First-principles data

When a Zr-on-Nb substitution (site 1 of 2) in Hf4Nb2TiC7 (space group Imm2) (1 in 4) is calculated with r2SCAN+SOC, the density of states within about 0.4 eV of the Fermi energy is 0.207 states/eV per atom. We ran DFT-PBEsol on the (010) surface of La2NiSb (space group Pnma) (4.5 Å film) and found that its density of states within about 0.2 eV of the Fermi energy is 1.255 states/eV per atom.